Relaxed structures from a DFT study of these cases:
- bis(ethylcyclopentadienyl)ruthenium adsorbed on a full inhibitor layer of benzoic acid (bound by PhCOOH → C7H5O2* + ½ H2; 1.9 per nm²) on bare Ru(0001)
- the reaction Ru(EtCp)2 → C14H17Ru* + H* (by C-H scission; Ru(EtCp)2 = bis(ethylcyclopentadienyl)ruthenium) at a full inhibitor layer of benzoic acid (bound by PhCOOH → C7H5O2* + ½ H2; 1.9 per nm²) on bare Ru(0001)
- the reaction [C7H5O2]* + Ru(EtCp)2 → EtCp* + [C7H5O2]Ru(EtCp)* (Ru(EtCp)2 = bis(ethylcyclopentadienyl)ruthenium) at a full inhibitor layer of benzoic acid (bound by PhCOOH → C7H5O2* + ½ H2; 1.9 per nm²) on bare Ru(0001)
- bis(ethylcyclopentadienyl)ruthenium adsorbed on a full inhibitor layer of benzoic acid (bound by PhCOOH → C7H5O2* + ½ H2; 1.9 per nm²), less one molecule per cell, on bare Ru(0001)
- the reaction Ru(EtCp)2 → C14H17Ru* + H* (by C-H scission; Ru(EtCp)2 = bis(ethylcyclopentadienyl)ruthenium) at a full inhibitor layer of benzoic acid (bound by PhCOOH → C7H5O2* + ½ H2; 1.9 per nm²), less one molecule per cell, on bare Ru(0001)

They can include metastable forms and reference structures, such as a clean host or a free molecule. Learned potentials proposed many of the starting structures, and made any amorphous part.

A slab (C35H33O6Ru101), relaxed in r2SCAN+rVV10 with the first 50 atoms held:
175
Lattice="13.485 0 0 -6.7425 11.6784 0 0 0 27.5" pbc="T T F"
Ru 0 1.557 6
Ru 2.697 1.557 6
Ru 5.394 1.557 6
Ru 8.091 1.557 6
Ru 10.788 1.557 6
Ru -1.349 3.893 6
Ru 1.348 3.893 6
Ru 4.045 3.893 6
Ru 6.742 3.893 6
Ru 9.439 3.893 6
Ru -2.697 6.229 6
Ru 0 6.229 6
Ru 2.697 6.229 6
Ru 5.394 6.229 6
Ru 8.091 6.229 6
Ru -4.046 8.564 6
Ru -1.349 8.564 6
Ru 1.348 8.564 6
Ru 4.045 8.564 6
Ru 6.742 8.564 6
Ru -5.394 10.9 6
Ru -2.697 10.9 6
Ru 0 10.9 6
Ru 2.697 10.9 6
Ru 5.394 10.9 6
Ru 1.348 0.779 8.126
Ru 4.045 0.779 8.126
Ru 6.742 0.779 8.126
Ru 9.439 0.779 8.126
Ru 12.136 0.779 8.126
Ru 0 3.114 8.126
Ru 2.697 3.114 8.126
Ru 5.394 3.114 8.126
Ru 8.091 3.114 8.126
Ru 10.788 3.114 8.126
Ru -1.349 5.45 8.126
Ru 1.348 5.45 8.126
Ru 4.045 5.45 8.126
Ru 6.742 5.45 8.126
Ru 9.439 5.45 8.126
Ru -2.697 7.786 8.126
Ru 0 7.786 8.126
Ru 2.697 7.786 8.126
Ru 5.394 7.786 8.126
Ru 8.091 7.786 8.126
Ru -4.046 10.121 8.126
Ru -1.349 10.121 8.126
Ru 1.348 10.121 8.126
Ru 4.045 10.121 8.126
Ru 6.742 10.121 8.126
Ru 2.687 1.568 10.247
Ru 5.4 1.562 10.221
Ru -1.353 3.877 10.25
Ru 6.75 3.892 10.247
Ru -2.706 6.23 10.223
Ru 0.013 6.237 10.238
Ru 5.388 6.221 10.245
Ru 8.088 6.235 10.247
Ru 4.048 8.557 10.223
Ru -2.695 10.883 10.236
Ru 2.682 10.908 10.236
Ru 5.41 10.9 10.247
Ru 0.002 1.558 10.274
Ru 8.084 1.564 10.261
Ru 10.787 1.552 10.26
Ru 1.344 3.896 10.263
Ru 4.044 3.892 10.274
Ru 9.445 3.892 10.274
Ru 2.707 6.233 10.264
Ru -4.046 8.555 10.264
Ru -1.347 8.555 10.264
Ru 1.357 8.566 10.265
Ru 6.744 8.566 10.272
Ru -5.389 10.901 10.263
Ru -0.005 10.904 10.263
Ru 1.345 0.771 12.313
Ru 4.038 0.768 12.273
Ru 6.752 0.763 12.345
Ru 9.423 0.796 12.323
Ru 12.131 0.79 12.305
Ru 0.015 3.11 12.315
Ru 2.705 3.143 12.297
Ru 8.077 3.135 12.292
Ru 10.761 3.103 12.299
Ru -1.333 5.441 12.28
Ru 6.743 5.449 12.278
Ru 1.375 5.453 12.326
Ru 4.076 5.451 12.294
Ru -2.685 7.795 12.341
Ru 0.003 7.82 12.299
Ru 8.081 7.76 12.293
Ru -4.05 10.1 12.325
Ru -1.314 10.102 12.296
Ru 1.319 10.102 12.297
Ru 4.05 10.134 12.276
Ru 6.767 10.098 12.299
Ru 5.399 3.148 12.364
Ru 9.407 5.433 12.374
Ru 2.685 7.788 12.35
Ru 5.428 7.763 12.37
C 5.261 0.051 14.35
C 4.023 2.203 14.339
C -1.331 6.842 14.349
C 5.29 9.466 14.336
C 2.718 0.012 14.388
C 10.769 0.001 14.382
O 9.633 0.617 14.437
O 11.891 0.644 14.371
O 1.609 0.674 14.389
C 3.998 0.755 14.39
O -0.007 3.379 14.395
C -2.545 4.678 14.36
C 0 4.669 14.391
C -1.29 5.397 14.397
O 1.101 5.352 14.432
C 2.811 9.442 14.357
C 4.043 10.199 14.394
O -3.995 10.397 14.432
C 6.51 0.753 14.495
C 6.497 2.186 14.481
C 5.263 2.92 14.507
C 9.691 5.378 14.521
C -3.798 6.812 14.484
C 4.066 7.317 14.482
C -2.572 7.56 14.489
C 2.81 8.009 14.499
C 5.31 8.034 14.509
H 3.091 2.721 14.594
H 10.978 3.612 14.619
H -0.403 7.367 14.6
H 1.894 9.984 14.609
H 6.199 10.023 14.592
H -1.505 10.665 14.601
H 7.409 2.693 14.794
H 4.062 6.276 14.802
H 8.786 7.335 14.804
H 7.375 0.252 14.913
H 1.949 7.5 14.916
H -2.582 8.556 14.915
H 5.242 3.904 14.959
H 8.852 4.858 14.968
H 6.172 7.581 14.985
H -0.032 0.095 15.939
H 1.771 2.45 16.255
H 2.723 4.737 16.286
H 12.043 1.976 16.409
H -5.101 9.763 16.544
C 6.693 11.195 16.848
H 3.887 3.635 17.056
C 2.893 4.081 17.144
C 1.816 2.994 17.202
C 7.588 10.128 17.177
H 0.833 3.457 17.318
H 10.541 0.156 17.384
C 11.616 2.019 17.412
H 10.688 2.595 17.363
H 3.742 0.784 17.55
C 5.786 11.379 17.94
C 11.349 0.623 17.966
H -1.166 2.551 18.055
H 2.888 4.69 18.051
C 2.049 2.031 18.32
C 3.057 1.013 18.355
C 7.249 9.658 18.483
Ru 1.111 0.074 18.595
H 10.979 0.693 18.994
H 7.741 8.861 19.02
C 6.143 10.431 18.952
C 3.008 0.365 19.627
C 1.384 2.004 19.587
H 0.582 2.663 19.886
H 5.645 10.315 19.903
H -3.094 11.24 19.957
C 1.968 0.976 20.39
H 1.685 0.72 21.399

A slab (C35H33O6Ru101), relaxed in r2SCAN+rVV10 with the first 50 atoms held:
175
Lattice="13.485 0 0 -6.7425 11.6784 0 0 0 27.5" pbc="T T F"
Ru 0 1.557 6
Ru 2.697 1.557 6
Ru 5.394 1.557 6
Ru 8.091 1.557 6
Ru 10.788 1.557 6
Ru -1.349 3.893 6
Ru 1.348 3.893 6
Ru 4.045 3.893 6
Ru 6.742 3.893 6
Ru 9.439 3.893 6
Ru -2.697 6.229 6
Ru 0 6.229 6
Ru 2.697 6.229 6
Ru 5.394 6.229 6
Ru 8.091 6.229 6
Ru -4.046 8.564 6
Ru -1.349 8.564 6
Ru 1.348 8.564 6
Ru 4.045 8.564 6
Ru 6.742 8.564 6
Ru -5.394 10.9 6
Ru -2.697 10.9 6
Ru 0 10.9 6
Ru 2.697 10.9 6
Ru 5.394 10.9 6
Ru 1.348 0.779 8.126
Ru 4.045 0.779 8.126
Ru 6.742 0.779 8.126
Ru 9.439 0.779 8.126
Ru 12.136 0.779 8.126
Ru 0 3.114 8.126
Ru 2.697 3.114 8.126
Ru 5.394 3.114 8.126
Ru 8.091 3.114 8.126
Ru 10.788 3.114 8.126
Ru -1.349 5.45 8.126
Ru 1.348 5.45 8.126
Ru 4.045 5.45 8.126
Ru 6.742 5.45 8.126
Ru 9.439 5.45 8.126
Ru -2.697 7.786 8.126
Ru 0 7.786 8.126
Ru 2.697 7.786 8.126
Ru 5.394 7.786 8.126
Ru 8.091 7.786 8.126
Ru -4.046 10.121 8.126
Ru -1.349 10.121 8.126
Ru 1.348 10.121 8.126
Ru 4.045 10.121 8.126
Ru 6.742 10.121 8.126
Ru 2.687 1.568 10.247
Ru 5.4 1.562 10.221
Ru -1.353 3.877 10.249
Ru 6.751 3.892 10.247
Ru -2.705 6.23 10.223
Ru 0.014 6.237 10.238
Ru 5.389 6.222 10.246
Ru 8.088 6.235 10.247
Ru 4.049 8.556 10.222
Ru -2.695 10.883 10.236
Ru 2.682 10.908 10.236
Ru 5.411 10.901 10.247
Ru 0.003 1.558 10.274
Ru 8.085 1.563 10.262
Ru 10.787 1.552 10.26
Ru 1.344 3.896 10.263
Ru 4.045 3.892 10.274
Ru 9.445 3.892 10.275
Ru 2.708 6.232 10.263
Ru -4.047 8.555 10.263
Ru -1.347 8.555 10.264
Ru 1.357 8.565 10.265
Ru 6.743 8.566 10.274
Ru -5.389 10.901 10.262
Ru -0.005 10.904 10.263
Ru 1.345 0.771 12.313
Ru 4.038 0.768 12.273
Ru 6.751 0.763 12.345
Ru 9.424 0.795 12.324
Ru 12.132 0.791 12.306
Ru 0.016 3.11 12.316
Ru 2.705 3.144 12.297
Ru 8.077 3.135 12.293
Ru 10.761 3.103 12.3
Ru -1.333 5.442 12.279
Ru 6.744 5.449 12.278
Ru 1.375 5.453 12.325
Ru 4.077 5.451 12.294
Ru -2.686 7.795 12.341
Ru 0.003 7.819 12.299
Ru 2.686 7.788 12.344
Ru 8.081 7.76 12.294
Ru -4.05 10.1 12.325
Ru -1.314 10.102 12.296
Ru 1.319 10.103 12.296
Ru 4.048 10.135 12.273
Ru 6.767 10.099 12.299
Ru 5.4 3.147 12.363
Ru 9.407 5.433 12.373
Ru 5.427 7.762 12.373
C 4.022 2.201 14.339
C -1.327 6.842 14.348
C 5.307 9.468 14.334
C 2.719 0.01 14.388
C 5.262 0.051 14.352
O 9.637 0.609 14.436
O 11.895 0.646 14.374
O 1.61 0.673 14.389
C 3.998 0.754 14.39
O -0.004 3.379 14.396
C -2.542 4.678 14.356
C 0.004 4.669 14.39
C -1.287 5.397 14.396
O 1.104 5.351 14.431
C 2.827 9.434 14.353
C 4.057 10.195 14.389
O -3.996 10.395 14.432
C 4.033 11.676 14.381
C 6.51 0.754 14.495
C 6.495 2.188 14.48
C 5.261 2.919 14.506
C 9.694 5.379 14.519
C -3.795 6.813 14.485
C 4.095 7.316 14.49
C -2.568 7.56 14.488
C 2.833 8.001 14.494
C 5.332 8.038 14.516
H 3.089 2.719 14.594
H 10.981 3.612 14.616
H -0.399 7.367 14.598
H 1.908 9.971 14.605
H 6.213 10.03 14.59
H -1.503 10.665 14.604
H 7.407 2.695 14.794
H 4.095 6.276 14.812
H 8.79 7.336 14.805
H 7.376 0.255 14.912
H 1.975 7.49 14.916
H -2.577 8.557 14.912
H 5.238 3.904 14.957
H 8.856 4.858 14.967
H 6.202 7.588 14.978
H -0.013 0.076 15.942
H 1.764 2.424 16.255
H 2.717 4.711 16.297
H 12.079 1.976 16.442
H -5.085 9.738 16.54
C 6.704 11.166 16.846
H 3.887 3.602 17.049
C 2.893 4.047 17.148
C 1.817 2.96 17.206
C 7.598 10.095 17.171
H 0.835 3.423 17.334
H 10.562 0.148 17.375
C 11.644 2.004 17.442
H 10.72 2.586 17.395
H 3.734 0.734 17.513
C 5.8 11.352 17.941
C 11.366 0.601 17.972
H -1.141 2.521 18.1
H 2.895 4.648 18.06
C 3.067 0.967 18.332
C 2.06 1.988 18.316
C 7.26 9.623 18.478
Ru 1.126 0.033 18.587
H 10.987 0.656 18.997
H 7.758 8.832 19.019
C 6.157 10.4 18.951
C 3.029 0.307 19.601
C 1.406 1.951 19.59
H 0.599 2.601 19.897
H 5.668 10.292 19.908
H -3.082 11.167 19.912
C 1.996 0.915 20.38
H 1.713 0.641 21.385

A slab (C21H15O6Ru100), relaxed in r2SCAN+rVV10 with the first 50 atoms held:
142
Lattice="13.485 0 0 -6.7425 11.6784 0 0 0 22.5" pbc="T T F"
Ru 0 1.557 6
Ru 2.697 1.557 6
Ru 5.394 1.557 6
Ru 8.091 1.557 6
Ru 10.788 1.557 6
Ru -1.349 3.893 6
Ru 1.348 3.893 6
Ru 4.045 3.893 6
Ru 6.742 3.893 6
Ru 9.439 3.893 6
Ru -2.697 6.229 6
Ru 0 6.229 6
Ru 2.697 6.229 6
Ru 5.394 6.229 6
Ru 8.091 6.229 6
Ru -4.046 8.564 6
Ru -1.349 8.564 6
Ru 1.348 8.564 6
Ru 4.045 8.564 6
Ru 6.742 8.564 6
Ru -5.394 10.9 6
Ru -2.697 10.9 6
Ru 0 10.9 6
Ru 2.697 10.9 6
Ru 5.394 10.9 6
Ru 1.348 0.779 8.126
Ru 4.045 0.779 8.126
Ru 6.742 0.779 8.126
Ru 9.439 0.779 8.126
Ru 12.136 0.779 8.126
Ru 0 3.114 8.126
Ru 2.697 3.114 8.126
Ru 5.394 3.114 8.126
Ru 8.091 3.114 8.126
Ru 10.788 3.114 8.126
Ru -1.349 5.45 8.126
Ru 1.348 5.45 8.126
Ru 4.045 5.45 8.126
Ru 6.742 5.45 8.126
Ru 9.439 5.45 8.126
Ru -2.697 7.786 8.126
Ru 0 7.786 8.126
Ru 2.697 7.786 8.126
Ru 5.394 7.786 8.126
Ru 8.091 7.786 8.126
Ru -4.046 10.121 8.126
Ru -1.349 10.121 8.126
Ru 1.348 10.121 8.126
Ru 4.045 10.121 8.126
Ru 6.742 10.121 8.126
Ru 2.686 1.568 10.249
Ru 5.398 1.562 10.222
Ru -1.352 3.876 10.25
Ru 6.751 3.891 10.246
Ru -2.705 6.229 10.222
Ru 0.014 6.237 10.237
Ru 5.39 6.222 10.245
Ru 8.088 6.235 10.245
Ru 4.05 8.557 10.222
Ru -2.695 10.884 10.236
Ru 2.684 10.908 10.237
Ru 5.411 10.902 10.249
Ru 0.002 1.557 10.277
Ru 8.084 1.563 10.261
Ru 10.788 1.551 10.262
Ru 1.345 3.895 10.262
Ru 4.046 3.891 10.274
Ru 9.446 3.891 10.274
Ru 2.709 6.232 10.261
Ru -4.046 8.554 10.261
Ru -1.347 8.554 10.263
Ru 1.357 8.565 10.264
Ru 6.743 8.566 10.272
Ru -5.389 10.901 10.262
Ru -0.005 10.904 10.262
Ru 1.341 0.764 12.318
Ru 4.033 0.767 12.278
Ru 6.746 0.763 12.338
Ru 9.422 0.796 12.324
Ru 12.132 0.793 12.317
Ru 0.02 3.11 12.317
Ru 2.706 3.142 12.298
Ru 8.075 3.137 12.29
Ru 10.762 3.104 12.3
Ru -1.33 5.44 12.28
Ru 6.745 5.448 12.278
Ru 1.38 5.455 12.322
Ru 4.08 5.451 12.291
Ru -2.685 7.792 12.337
Ru 0.003 7.819 12.298
Ru 2.687 7.79 12.339
Ru 8.08 7.757 12.29
Ru -4.05 10.094 12.323
Ru -1.315 10.101 12.295
Ru 1.319 10.104 12.296
Ru 4.05 10.137 12.277
Ru 6.766 10.097 12.299
Ru 5.402 3.148 12.374
Ru 9.408 5.434 12.374
Ru 5.427 7.761 12.376
C 5.241 0.056 14.345
C -1.315 6.841 14.344
C 2.831 9.443 14.346
C 10.776 0.014 14.388
O 1.579 0.627 14.396
O 9.633 0.621 14.43
C 3.967 0.737 14.393
O 11.895 0.656 14.396
C 3.964 2.184 14.353
O 0.023 3.384 14.395
C -2.517 4.67 14.353
C 0.028 4.673 14.389
C -1.267 5.396 14.394
O 1.125 5.358 14.43
C 5.312 9.492 14.351
C 4.056 10.21 14.392
O -4.005 10.363 14.431
C -4.05 11.656 14.389
C 6.481 0.777 14.485
C 6.438 2.213 14.484
C 5.193 2.921 14.519
C 9.714 5.365 14.517
C -3.783 6.798 14.483
C 4.109 7.331 14.483
C -2.56 7.552 14.483
C 2.842 8.01 14.485
C 5.343 8.06 14.518
H 3.019 2.678 14.612
H 11.013 3.605 14.61
H -0.389 7.371 14.592
H 1.908 9.977 14.596
H 6.211 10.067 14.607
H -1.506 10.668 14.592
H 7.339 2.734 14.804
H 4.112 6.291 14.804
H 8.801 7.317 14.804
H 7.351 0.291 14.908
H 1.988 7.495 14.909
H -2.575 8.549 14.906
H 5.155 3.906 14.966
H 8.88 4.838 14.964
H 6.216 7.604 14.968

A slab (C35H33O6Ru101), relaxed in r2SCAN+rVV10 with the first 50 atoms held:
175
Lattice="13.485 0 0 -6.7425 11.6784 0 0 0 27.5" pbc="T T F"
Ru 0 1.557 6
Ru 2.697 1.557 6
Ru 5.394 1.557 6
Ru 8.091 1.557 6
Ru 10.788 1.557 6
Ru -1.349 3.893 6
Ru 1.348 3.893 6
Ru 4.045 3.893 6
Ru 6.742 3.893 6
Ru 9.439 3.893 6
Ru -2.697 6.229 6
Ru 0 6.229 6
Ru 2.697 6.229 6
Ru 5.394 6.229 6
Ru 8.091 6.229 6
Ru -4.046 8.564 6
Ru -1.349 8.564 6
Ru 1.348 8.564 6
Ru 4.045 8.564 6
Ru 6.742 8.564 6
Ru -5.394 10.9 6
Ru -2.697 10.9 6
Ru 0 10.9 6
Ru 2.697 10.9 6
Ru 5.394 10.9 6
Ru 1.348 0.779 8.126
Ru 4.045 0.779 8.126
Ru 6.742 0.779 8.126
Ru 9.439 0.779 8.126
Ru 12.136 0.779 8.126
Ru 0 3.114 8.126
Ru 2.697 3.114 8.126
Ru 5.394 3.114 8.126
Ru 8.091 3.114 8.126
Ru 10.788 3.114 8.126
Ru -1.349 5.45 8.126
Ru 1.348 5.45 8.126
Ru 4.045 5.45 8.126
Ru 6.742 5.45 8.126
Ru 9.439 5.45 8.126
Ru -2.697 7.786 8.126
Ru 0 7.786 8.126
Ru 2.697 7.786 8.126
Ru 5.394 7.786 8.126
Ru 8.091 7.786 8.126
Ru -4.046 10.121 8.126
Ru -1.349 10.121 8.126
Ru 1.348 10.121 8.126
Ru 4.045 10.121 8.126
Ru 6.742 10.121 8.126
Ru 2.693 1.557 10.248
Ru 5.384 1.552 10.232
Ru 10.793 1.566 10.241
Ru -1.347 3.877 10.234
Ru 1.352 3.905 10.248
Ru 6.748 3.904 10.242
Ru 9.44 3.892 10.224
Ru -2.701 6.23 10.226
Ru 0.025 6.239 10.241
Ru 8.058 6.225 10.247
Ru 4.048 8.561 10.232
Ru -2.699 10.876 10.243
Ru 2.678 10.91 10.246
Ru 0.005 1.557 10.264
Ru 8.081 1.556 10.261
Ru 4.053 3.903 10.259
Ru 2.714 6.234 10.266
Ru 5.415 6.217 10.269
Ru -4.031 8.546 10.251
Ru -1.35 8.563 10.261
Ru 1.354 8.577 10.259
Ru 6.737 8.562 10.263
Ru -5.385 10.904 10.253
Ru -0.002 10.905 10.255
Ru 5.402 10.904 10.253
Ru 1.354 0.784 12.303
Ru 4.035 0.827 12.331
Ru 12.147 0.819 12.3
Ru 9.427 0.855 12.301
Ru 0.046 3.108 12.291
Ru 2.716 3.138 12.264
Ru 5.377 3.104 12.28
Ru 8.127 3.121 12.282
Ru 10.779 3.164 12.302
Ru -1.307 5.442 12.268
Ru 4.057 5.423 12.293
Ru 1.391 5.473 12.327
Ru 9.397 5.452 12.333
Ru -2.694 7.743 12.331
Ru 8.063 7.741 12.273
Ru 0.017 7.795 12.278
Ru 5.402 7.808 12.329
Ru -4.117 10.041 12.304
Ru 1.339 10.117 12.3
Ru 6.752 10.133 12.282
Ru 4.035 10.174 12.292
Ru 6.749 0.8 12.368
Ru 2.694 7.797 12.353
Ru -1.32 10.078 12.413
Ru 6.715 5.462 12.653
H 6.797 3.811 13.302
C -2.359 4.224 14.348
C 5.183 9.651 14.329
C 10.789 0.215 14.388
O 1.534 0.626 14.393
O 11.939 0.786 14.395
O 9.681 0.881 14.42
C 4.388 1.262 14.448
O 0.263 3.284 14.36
C 0.151 4.568 14.378
C 9.807 4.802 14.449
C -1.217 5.135 14.382
O 1.176 5.354 14.436
C 9.636 6.214 14.424
C -1.41 6.555 14.373
C -2.727 7.136 14.434
C 5.135 8.223 14.428
C 2.709 9.731 14.366
O -4.691 10.098 14.378
C 3.978 10.416 14.401
C -4.348 11.353 14.38
C -2.894 11.626 14.379
C 6.699 0.278 14.494
C 5.835 1.409 14.451
C 3.858 7.553 14.47
C 2.646 8.295 14.503
C -2.019 10.467 14.469
C -0.622 10.625 14.532
H -0.546 7.169 14.637
H 6.116 10.168 14.578
H 11.302 3.212 14.723
H 4.647 3.898 14.727
H 1.856 10.328 14.669
H 3.762 2.062 14.829
H 6.239 2.348 14.818
H 8.987 4.197 14.824
C 6.325 5.388 14.784
H 3.829 6.525 14.808
H 8.692 6.601 14.764
H 7.7 0.429 14.879
H 5.979 7.741 14.881
H 1.76 7.827 14.917
H -2.471 9.585 14.884
H -2.873 8.025 15.035
H -0.045 9.816 14.967
C 5.205 4.63 15.298
C 6.695 6.216 15.914
H 7.485 6.953 15.954
H 8.923 2.238 16.115
C 4.814 5.093 16.593
Ru 6.782 4.231 16.769
H 10.54 4.269 16.815
C 8.333 2.646 16.925
H 6.538 1.297 16.983
C 5.743 6.103 16.984
H 3.966 4.739 17.161
H 9.337 6.439 17.242
C 7.077 2.14 17.386
C 8.713 3.746 17.761
C 10.029 4.458 17.76
H 5.273 7.943 17.906
C 9.943 5.958 18.012
H -2.549 6.411 18.002
C 5.702 6.975 18.198
C 6.667 2.929 18.498
H 10.657 3.998 18.534
H 6.728 7.187 18.517
C 7.672 3.919 18.725
H 9.488 6.178 18.98
H 5.758 2.801 19.066
H 3.849 6.264 19.075
C 4.896 6.398 19.354
H 7.654 4.671 19.501
H 5.287 5.425 19.655
H 4.924 7.062 20.219

A slab (C35H33O6Ru101), relaxed in r2SCAN+rVV10 with the first 50 atoms held:
175
Lattice="13.485 0 0 -6.7425 11.6784 0 0 0 27.5" pbc="T T F"
Ru 0 1.557 6
Ru 2.697 1.557 6
Ru 5.394 1.557 6
Ru 8.091 1.557 6
Ru 10.788 1.557 6
Ru -1.349 3.893 6
Ru 1.348 3.893 6
Ru 4.045 3.893 6
Ru 6.742 3.893 6
Ru 9.439 3.893 6
Ru -2.697 6.229 6
Ru 0 6.229 6
Ru 2.697 6.229 6
Ru 5.394 6.229 6
Ru 8.091 6.229 6
Ru -4.046 8.564 6
Ru -1.349 8.564 6
Ru 1.348 8.564 6
Ru 4.045 8.564 6
Ru 6.742 8.564 6
Ru -5.394 10.9 6
Ru -2.697 10.9 6
Ru 0 10.9 6
Ru 2.697 10.9 6
Ru 5.394 10.9 6
Ru 1.348 0.779 8.126
Ru 4.045 0.779 8.126
Ru 6.742 0.779 8.126
Ru 9.439 0.779 8.126
Ru 12.136 0.779 8.126
Ru 0 3.114 8.126
Ru 2.697 3.114 8.126
Ru 5.394 3.114 8.126
Ru 8.091 3.114 8.126
Ru 10.788 3.114 8.126
Ru -1.349 5.45 8.126
Ru 1.348 5.45 8.126
Ru 4.045 5.45 8.126
Ru 6.742 5.45 8.126
Ru 9.439 5.45 8.126
Ru -2.697 7.786 8.126
Ru 0 7.786 8.126
Ru 2.697 7.786 8.126
Ru 5.394 7.786 8.126
Ru 8.091 7.786 8.126
Ru -4.046 10.121 8.126
Ru -1.349 10.121 8.126
Ru 1.348 10.121 8.126
Ru 4.045 10.121 8.126
Ru 6.742 10.121 8.126
Ru 2.693 1.557 10.249
Ru 5.384 1.552 10.233
Ru 10.792 1.567 10.242
Ru -1.347 3.877 10.234
Ru 1.353 3.905 10.248
Ru 6.748 3.903 10.242
Ru 9.44 3.891 10.224
Ru -2.701 6.231 10.226
Ru 0.025 6.24 10.241
Ru 8.057 6.226 10.247
Ru 4.048 8.562 10.231
Ru -2.7 10.877 10.243
Ru 2.679 10.911 10.247
Ru 0.005 1.557 10.264
Ru 8.081 1.556 10.262
Ru 4.053 3.903 10.259
Ru 2.714 6.235 10.266
Ru 5.415 6.216 10.268
Ru -4.031 8.546 10.251
Ru -1.35 8.563 10.26
Ru 1.354 8.578 10.259
Ru 6.737 8.563 10.262
Ru -5.386 10.905 10.252
Ru -0.003 10.906 10.254
Ru 5.402 10.905 10.253
Ru 1.355 0.783 12.304
Ru 4.036 0.827 12.333
Ru 12.147 0.821 12.301
Ru 9.427 0.855 12.303
Ru 0.047 3.108 12.29
Ru 2.716 3.138 12.264
Ru 5.377 3.106 12.28
Ru 8.127 3.122 12.283
Ru 10.78 3.17 12.306
Ru -1.306 5.445 12.266
Ru 4.059 5.423 12.293
Ru 1.391 5.474 12.326
Ru 9.396 5.454 12.331
Ru -2.695 7.742 12.333
Ru 8.063 7.741 12.273
Ru 0.018 7.795 12.278
Ru 2.693 7.801 12.35
Ru 5.402 7.807 12.326
Ru -4.118 10.041 12.304
Ru 1.336 10.121 12.297
Ru 6.751 10.134 12.282
Ru 4.034 10.174 12.296
Ru 6.749 0.8 12.371
Ru -1.32 10.077 12.412
Ru 6.715 5.461 12.659
H 6.797 3.809 13.305
C 5.208 9.659 14.323
C 10.793 0.21 14.392
O 1.539 0.625 14.394
O 11.939 0.789 14.397
O 9.681 0.869 14.424
O 0.274 3.278 14.359
C -2.354 4.2 14.353
C 0.154 4.561 14.377
C 9.811 4.778 14.448
C -1.216 5.12 14.38
O 1.176 5.351 14.435
C 9.635 6.189 14.425
C -1.414 6.54 14.373
C -2.733 7.118 14.434
C 5.175 8.23 14.421
C 2.735 9.71 14.365
O -4.692 10.096 14.379
C 3.994 10.411 14.405
C -4.346 11.349 14.38
C -2.891 11.618 14.38
C 6.703 0.262 14.496
C 4.395 1.253 14.451
C 5.843 1.396 14.455
C 3.908 7.545 14.465
C 2.686 8.273 14.5
C -2.019 10.457 14.469
C -0.621 10.611 14.531
H -0.551 7.154 14.637
H 6.136 10.186 14.573
H 11.309 3.196 14.746
H 4.659 3.887 14.732
H 1.871 10.297 14.657
H 3.771 2.053 14.834
H 6.25 2.333 14.823
H 8.991 4.171 14.82
C 6.329 5.385 14.793
H 3.892 6.517 14.802
H 8.69 6.571 14.77
H 7.705 0.41 14.88
H 1.808 7.796 14.923
H 6.028 7.756 14.866
H -2.474 9.575 14.881
H -2.88 8.004 15.038
H -0.046 9.8 14.965
C 5.214 4.618 15.307
C 6.695 6.213 15.925
H 7.482 6.954 15.967
H 8.961 2.243 16.13
C 4.827 5.07 16.606
Ru 6.801 4.223 16.769
H 10.554 4.294 16.825
C 8.365 2.65 16.936
H 6.583 1.286 16.989
C 5.753 6.081 17.001
H 3.982 4.716 17.18
H 9.335 6.454 17.246
H 5.27 8.811 17.223
C 7.111 2.135 17.391
H 3.829 7.913 17.695
C 8.732 3.755 17.769
C 10.041 4.479 17.77
C 9.941 5.979 18.019
H -2.554 6.439 18.013
C 4.841 8.182 18.006
C 5.691 6.928 18.23
C 6.69 2.923 18.501
H 10.673 4.025 18.544
H 6.705 7.216 18.524
C 7.684 3.922 18.729
H 4.772 8.778 18.918
H 9.481 6.196 18.985
H 5.782 2.787 19.068
H 5.276 6.342 19.056
H 7.653 4.675 19.502
